Computed values

TaFe₂ in Fd3̄m, (331) surface by r²SCAN -> electron work function 4.03 eV